According to hybrid DFT (HSE06), the BaYZn<sub>3</sub>GaO<sub>7</sub>(11-20) surface (space group P6<sub>3</sub>mc) (a half layer of Zn<sub>2</sub>O<sub>4</sub> termination above BaYZnGaO<sub>3</sub>, from the bulk band edges) has an electron affinity of 2.91 eV. At the r²SCAN+U level, the HfVO<sub>4</sub>(001) surface (space group C2/m) (O termination above O and HfV, from the bulk band edges) shows an electron affinity of 4.47 eV. At the hybrid DFT (HSE06) level, the MgZr<sub>2</sub>O<sub>5</sub>(001) surface (space group Cmcm) (MgO termination above O, from the bulk band edges) shows an electron affinity of 0.74 eV. According to r²SCAN+rVV10, the CsTbS<sub>2</sub>(0001) surface (space group R-3m) (a half layer of Cs termination above S, from the bulk band edges) (remark: 4f levels left out) has an electron affinity of -0.42 eV. At the DFT (r2SCAN) level, the Ba<sub>3</sub>Ti<sub>2</sub>S<sub>7</sub>(101) surface (space group I4/mmm) (a half layer of S termination above TiS, S and Ba, from the bulk band edges) shows an electron affinity of 5.26 eV. At the r²SCAN+U level, the SrZnNi(PO<sub>4</sub>)<sub>2</sub>(01-1) surface (space group P-1) (2 O termination above O, from the bulk band edges) shows an electron affinity of 3.36 eV. At the DFT (r2SCAN) level, the (100) surface of BaGd2O4 (space group Pnma) (ending in half a plane of Ba over O, from the bulk band edges) shows an electron affinity of -0.33 eV. According to hybrid DFT (HSE06), the CaFeGaO<sub>4</sub>(001) surface (space group Cmcm) (a half layer of CaO<sub>2</sub> termination above FeGaO<sub>2</sub>, CaO<sub>2</sub>, FeGaO<sub>2</sub>, CaO<sub>2</sub>, FeGaO<sub>2</sub>, CaO<sub>2</sub> and FeGaO<sub>2</sub>, from the bulk band edges) has an electron affinity of 1.16 eV. At the r²SCAN+U+rVV10 level, the (111) C₂₀H₂₈CoNa₂O₂₆ surface (space group P1̄, #2) (HO₃-terminated, with CH₅O beneath, from the bulk band edges) shows an electron affinity of 4.10 eV. According to hybrid DFT (HSE06), the (110) surface of Bi2P4O13 (space group C2/c) (ending in 2 O over Bi2O4, from the bulk band edges) has an electron affinity of 2.46 eV. According to r²SCAN+rVV10, the CuTe<sub>2</sub>I(100) surface (space group P2<sub>1</sub>/c) (I termination above Cu, from the bulk band edges) has an electron affinity of 4.94 eV. At the hybrid DFT (HSE06) level, the Ba<sub>2</sub>Cu<sub>2</sub>Cd<sub>2</sub>S<sub>5</sub>(001) surface (space group C2/m) (a half layer of S termination above S and Ba, from the bulk band edges) shows an electron affinity of 3.87 eV. According to hybrid DFT (HSE06), the (1 1 0) surface of BaNiO₂ (space group Cmcm, No. 63) (terminated by Ba over O, from the bulk band edges) has an electron affinity of 0.24 eV. According to hybrid DFT (HSE06), the Ca<sub>3</sub>MgTe<sub>4</sub>(110) surface (space group P4/mmm) (Ca<sub>3</sub>MgTe<sub>4</sub> termination above Ca<sub>3</sub>MgTe<sub>4</sub>, from the bulk band edges) has an electron affinity of 2.77 eV. According to DFT (r2SCAN), the In<sub>2</sub>Nb<sub>3</sub>F<sub>9</sub>(110) surface (space group C2/m) (InF termination above F, from the bulk band edges) has an electron affinity of 2.87 eV. At the hybrid DFT (HSE06) level, the Bi<sub>2</sub>O<sub>2</sub>S(110) surface (space group Pnnm) (Bi termination above O, from the bulk band edges) shows an electron affinity of 3.40 eV.